Computed values

Compound & System & Method & Remark & Magnitude of the difference between its faces' vacuum levels [eV] \\
\hline
a free-standing (210) film of 4 cation layers cut from brookite (Pbca) TiO2 & indexed on a 9.2 × 5.4 × 5.1 Å cell, with 4 H2O taken up on each face per 73 Å² cell & PBEsol on r2SCAN+rVV10 geometries & not checked against measurements; sensitive to the arrangement of H & 0.38 \\
free-standing (010) slab of polar orthorhombic (Pca21) Hf$_{0.5}$Zr$_{0.5}$O$_2$ with 6 cation layers & polar axis c, Hf and Zr in alternate planes, 1×2 cell, bare & r2SCAN on r2SCAN+rVV10 geometries & not checked against measurements; it may have no barrier to the lower form; only metastable & 0.80 \\